Calculated properties

## WV4 (I4/m), (001) in-plane biaxial strain of +2%, no out-of-plane cell relaxation
PBEsol results
electronic density of states near the Fermi level (within about 0.2 eV): 1.454 states/eV per atom
E(ε) − E(0): 15.79 meV/atom
average of the two in-plane principal stresses (tension taken as positive): 9.033 GPa

## Pd2B (Pnnm), (001) plane strained biaxially by +1.5%
GAM results
electronic density of states near the Fermi level (within about 0.2 eV): 0.281 states/eV per atom

## HfInS2 (R-3m)
LDA results
electronic density of states near the Fermi level (within about 0.2 eV): 0.424 states/eV per atom
average Fermi velocity: 5.966 10⁵ m/s

## Lu4CO3 (Cmmm), (001) plane strained biaxially by -4.5%
vdW-DF-cx results
electronic density of states near the Fermi level (within about 0.2 eV): 0.239 states/eV per atom

## tetragonal CsO2 (I4/mmm), (001) plane strained biaxially by +2.4%
WC results
remark: doubtful: the average over energy may be far from the value at the Fermi level itself, and can even change the other way
electronic density of states near the Fermi level (within about 0.2 eV): 2.305 states/eV per atom

## Re2CrMn3 (R-3m)
r2SCAN results
electronic density of states near the Fermi level (within about 0.2 eV): 0.725 states/eV per atom
modulus of rigidity (Hill average): 170.6 GPa
Young's modulus E in the Hill approximation: 439.9 GPa
elastic constant C11: 573.0 GPa
elastic constant C12: 245.3 GPa
elastic constant C13: 223.2 GPa

## FeGa (Pm-3m)
r2SCAN+SOC results
electronic density of states near the Fermi level (within about 0.2 eV): 0.984 states/eV per atom
max. atomic spin moment m_s: 2.416 μB
maximum absolute m_orb over all atomic sites: 0.075 μB

## PtZn7Ni (Fmm2), on the lattice of PtZn7Ag
PBEsol results
electronic density of states near the Fermi level (within about 0.2 eV): 0.333 states/eV per atom
modulus of rigidity (Hill average): 26.87 GPa
Young's modulus E in the Hill approximation: 73.16 GPa
isotropic Poisson ratio (VRH): 0.361
longitudinal acoustic velocity (polycrystalline average): 3.655 km/s
polycrystalline shear wave velocity: 1.702 km/s